DFT results

LAK on r2SCAN geometries run on underdense amorphous InGaZnO4 of density 5.53 g/cm³, O atom (bonded to 1 Ga and 2 Zn; 2.87 Å from the defect) at an O vacancy holding one H (charge -1; as H on metal; the missing O was bonded to 2 In and 1 Ga; nearest metals Ga at 2.0 Å, In at 2.6 Å, In at 2.9 Å, Ga at 2.9 Å and Zn at 3.3 Å) (remark: such values missed their lab check; a learned potential made the glass; metals trap two of the electrons, and in HSE06 such forms are almost never as stable as charge +1) finished: ¹⁷O QCC (C_Q) = 3.57 MHz